DFT results

| compound | system | theory | remark | initial-state O 1s core-level binding energy shift relative to the O average in the defect-free film [eV] | initial-state chemical shift of the O 1s XPS binding energy from the same atom's defect-free value [eV] |
|---|---|---|---|---|---|
| amorphous form of InGaZnO4 | O atom (bonded to 1 Ga and 3 Zn; 3.39 Å from the defect) at interstitial H (charge -1; as H on metal; nearest metals Zn at 1.7 Å, In at 1.9 Å, Zn at 2.7 Å, In at 2.9 Å and Ga at 3.3 Å) | r²SCAN | not checked against measurements; a learned potential made the glass; usually not the lowest form at this charge; includes a lasting rearrangement of the glass; without the cell's charged background, about 0.2 eV higher per unit of positive charge; with the core hole its sign may differ | 0.20 | -0.25 |